First-principles data

Sr2RuIrIn4 (Amm2) by r2SCAN meta-GGA → mean Bader basin volume V_Bader of Sr 19.6 Å³, mean Bader basin volume V_Bader of Ru 25.0 Å³, mean Bader basin volume V_Bader of Ir 27.9 Å³, mean Bader basin volume V_Bader of In 25.6 Å³
CsAg3HfS4 (P-43m) by r2SCAN+rVV10 → mean Bader basin volume V_Bader of Cs 40.1 Å³, mean Bader basin volume V_Bader of Ag 26.1 Å³, mean Bader basin volume V_Bader of Hf 13.7 Å³, mean Bader basin volume V_Bader of S 31.2 Å³